{"formula": "Al1 Ni1 Zr1", "sg": "P6̄2m", "xc": "r²SCAN", "Al quadrupolar coupling magnitude [MHz]": 2.79, "highest nuclear quadrupole resonance frequency of aluminum [MHz]": 0.817}
{"formula": "Co5 Ni6 Pd1", "sg": "Cmmm", "xc": "r²SCAN", "on-site magnetic moment m_Pd [μB]": 0.26}